First-principles data

We ran DFT-r2SCAN on Ag4Cu3Pd3 [Cmmm] (remark: doubtful: the cell and its end members may not have kept one structure) and found that its energy of mixing ΔE_mix (reference states: Ag2Cu3 and Ag2Pd3, both in space group I4/mmm) is -52.39 meV per atom.
We ran HSE06+D3(BJ) on AgCl4 [C2/m] and found that its calculated E_gap is 0.00 eV.
We ran PBEsol+D3(BJ) on the tetragonal ordered Ga0.2Al0.8N (100) surface [I-4] (10.4 Å thick) and found that its ionisation energy is 5.69 eV.
We ran DFT-HSE06 on the orthorhombic ordered Cd0.8Zn0.2Se0.4Te0.6 (010) surface [Imm2] (8.8 Å thick) and found that its calculated E_gap is 2.06 eV.
When La substituting for Nb in B-Nb2O5 [C2/c] (1 in 8) is calculated with r2SCAN+D3(BJ), the M_tot per cell is 2 μ_B and the largest local magnetic moment (spin contribution) is 1.090 μ_B.
We ran r2SCAN+SOC on the rhombohedral KLaSSe (11-20) surface [R3m] (10.8 Å thick) and found that its electron affinity χ is 2.13 eV.
We ran DFT-HSE06 on the orthorhombic CoAsO4 (110) surface [Imma] (4.0 Å thick) and found that its electron affinity χ is 5.15 eV.
When W substituting for Pu in PuCoAl [P-62m] (1 in 9) is calculated with DFT-PBEsol (remark: doubtful), the lattice parameter along the a axis is 6.547 Å, the length of lattice vector c is 3.849 Å, the average distance from the impurity site to the 15 nearest atoms is 2.977 Å and the relative change in volume per atom is -2.721 %.
When the orthorhombic ordered InP0.25As0.75 (100) surface [Pmn2_1] (8.5 Å thick) is calculated with DFT-PBEsol, the ionisation energy is 4.98 eV.
When monoclinic AlVO4 [C2/m] is calculated with BEEF-vdW (remark: doubtful: it includes the strain energy of another functional's geometry), the E_form is -2.64 eV per atom.
We ran BEEF-vdW on the tetragonal Ti2Nb3N5 (110) surface [I4/mmm] (6.5 Å thick) and found that its N(E) within ~0.2 eV of EF is 0.620 states/eV per atom.
We ran PET-OMat-S+D3(BJ) (machine-learned potential) on Ir on a lattice site (Ir_Ge) in trigonal Ge [P-3m1] (on 1 of 36 sublattice sites) and found that its substitution energy is 1.37 eV.
When an ultrathin sheet of trigonal La2GeI2 [P-3m1] (2 monolayers) is calculated with PBEsol+D3, the electron affinity χ is 4.56 eV.
When the orthorhombic TlNiO3 (001) surface [Pnma] (7.8 Å thick) is calculated with HISS (remark: doubtful: it includes the strain energy of another functional's geometry), the E_surf is 0.92 J m⁻².
When a Fe dopant on a Pt site (Fe_Pt) (site 1 of 3) in tetragonal Co4Pt5Zn [P4/mmm] (dopant: Fe, 20%) is calculated with DFT-HSE06, the N(E) within ~0.4 eV of EF is 0.300 states/eV per atom, the spin polarisation near the Fermi level is -33.50 %, the M_tot per cell is 12.67 μ_B and the largest local magnetic moment (spin contribution) is 3.262 μ_B.
We ran DFT-HSE06 on the monoclinic AuInTe2 (100) surface [P2_1] (20.5 Å thick) and found that its electron affinity χ is 4.58 eV.
When the monoclinic ordered Sn0.5Ge0.5Te (010) surface [Cm] (8.6 Å thick) is calculated with DFT-HSE06, the ionisation energy is 4.71 eV.
When the monoclinic Mg3La2Co2 (100) surface [C2/m] (14.9 Å thick) is calculated with DFT-r2SCAN, the N(E) within ~0.2 eV of EF is 0.786 states/eV per atom, the spin polarisation near the Fermi level is -12.50 % and the largest local magnetic moment (spin contribution) is 1.362 μ_B.
We ran optB88-vdW on a Zr dopant on a Lu site (Zr_Lu) in cubic LiLuPdGe [F-43m] (on 1 of 8 sublattice sites) (remark: doubtful: it includes the strain energy of another functional's geometry) and found that its substitution energy is 0.77 eV.
We ran DFT-HSE06 on a Mn dopant on a Hf site (Mn_Hf) (next to 6 Au and 4 Rh) in tetragonal Hf2RhAu3 [P4mm] (on 1 of 8 sublattice sites) and found that its N(E) within ~0.4 eV of EF is 0.337 states/eV per atom, its spin polarisation near the Fermi level is 5.31 %, its M_tot per cell is 4.858 μ_B and its largest local magnetic moment (spin contribution) is 4.516 μ_B.
We ran TPSS on monoclinic LaScH2I4 [C2/m] (remark: doubtful: it includes the strain energy of another functional's geometry) and found that its E_form is -1.24 eV per atom.
When a Te dopant on a S site (Te_S) (site 2 of 2) in monoclinic ordered AlSCl0.5Br0.5 [Cm] (on 1 of 12 sublattice sites) is calculated with r2SCAN+rVV10, the substitution energy is 1.50 eV.
We ran DFT-r2SCAN on neutral antisite Se on the Te sublattice (Se_Te) (site 1 of 2) in monoclinic Cd6SSe3Te2 [Pm] (24-atom supercell) and found that its average outward breathing displacement of the defect's nearest neighbours is -0.122 Å and its maximum host-atom displacement Δr_max is 0.137 Å.
When a neutral Mg vacancy (site 2 of 3) in Mg6CrNiO8 [P4/mmm] (32-atom cell) is calculated with DFT-HSE06, the N(E) within ~0.4 eV of EF is 0.000 states/eV per atom, the M_tot per cell is 10 μ_B and the largest local magnetic moment (spin contribution) is 2.650 μ_B.
When the (11-20) surface of SrMnF6 [R-3m] (7.1 Å film) is calculated with PBEsol+U, the magnetic moment is 0.38 μ_B/atom.
We ran DFT-r2SCAN on monoclinic Sr2ScNbO6 [C2/m] and found that its lattice parameter along the a axis is 9.852 Å, its b lattice parameter is 5.699 Å and its length of lattice vector c is 5.731 Å.
When neutral antisite Ga on the Tl sublattice (Ga_Tl) in tetragonal Li2TlGaSe4 [I-4] (64-atom simulation cell, with respect to the elemental phases) is calculated with PBEsol+D3 (remark: doubtful: it includes the strain energy of another functional's geometry), the formation energy E_f is -0.91 eV.
We ran rev-vdW-DF2 on triclinic MgGaAlSe3Te [P1] and found that its calculated E_gap is 1.77 eV.
We ran MS2 on the monoclinic SrScAgTe3 (100) surface [P2_1/m] (16.2 Å thick) and found that its calculated E_gap is 0.71 eV.
When Cl substituting for P in Sc2HfP2 [P4/mbm] (1 in 16) is calculated with r2SCAN+D3(BJ), the substitution energy is 1.14 eV.
We ran DFT-HSE06 on the neutral O self-interstitial (O_i) in cubic Ti6Ga2O [Fm-3m] (36-atom supercell) and found that its calculated energy of the lowest unoccupied state relative to the highest occupied state is 0.000 eV.
When tetragonal Cs2PdH4 [P4_2/mnm] is calculated with rSCAN, the calculated minimum direct band gap is 3.135 eV.